First-principles data

Compound, Space group, System, Theory, Remark, Result
GaInSrZn2, I4mm, -, LDA, -, density of states within about 0.2 eV of the Fermi level 0.341 states/eV per atom
Bi2LaSb2, Cmcm, "(010) facet, 13.7 Å thick film", HSE06, -, density of states within about 0.2 eV of the Fermi level 0.615 states/eV per atom
CoNiTiZn, F-43m, "(110) facet, 8.1 Å thick film", PBEsol, -, density of states within about 0.2 eV of the Fermi level 0.702 states/eV per atom
CuSn4, P4/nbm, "(101) surface, 8.6 Å film", HSE06, doubtful, density of states within about 0.2 eV of the Fermi level 0.308 states/eV per atom
SrTl, -, "thin film exposing the (110) face, thickness of about 8 Å, with substitution of the outermost Sr by Ba", PBEsol, doubtful, density of states within about 0.2 eV of the Fermi level 0.545 states/eV per atom
Mo2Ti2V, -, "thin film exposing the (0001) face, roughly 14 angstroms thick, using the ordered phase's crystallographic axes", WC, -, density of states within about 0.2 eV of the Fermi level 1.233 states/eV per atom
AuIn2Pd, Fm-3m, -, HSE06, -, density of states within about 0.2 eV of the Fermi level 0.199 states/eV per atom; mean Fermi velocity 14.38 10⁵ m/s
NbO8TiW2, -, "thin film exposing the (010) face, ~10 Å thick, indexed on the ordered crystal's axes, outermost O replaced by S", PBEsol, -, density of states within about 0.2 eV of the Fermi level 0.487 states/eV per atom